LDA run on a CuInP2S6-type monolayer of CuInP2Se6 in its polar form, the polar form is taken with its dipole pointing up, in an applied vertical field D/ε0, positive upward, atoms held fixed (remark: not checked against measurements) finished: αzz/ε_0 (out-of-plane electronic polarizability per area, from the slope of potential step vs. field) = 5.56 angstrom